Computed values

Q: What does r²SCAN give for the thallium lead molybdenum oxide Tl<sub>2</sub>PbMo<sub>2</sub>O<sub>8</sub> (R-3m, rhombohedral) (remark: has imaginary modes)?
A: The most imaginary phonon frequency is -87 cm-1, the highest phonon frequency is 943 cm-1 and the highest longitudinal phonon frequency at gamma is 943 cm-1.

Task: estimate the HSE result for holes in HoB2C2 (P4/mbm).
Answer: Seebeck coefficient at 600 K (doping 1e+18 per cm³) -9 μV/K, Seebeck coefficient at 600 K (doping 1e+19 per cm³) -9 μV/K, Seebeck coefficient at 600 K (doping 1e+20 per cm³) -9 μV/K and Seebeck coefficient at 600 K (doping 1e+21 per cm³) -10 μV/K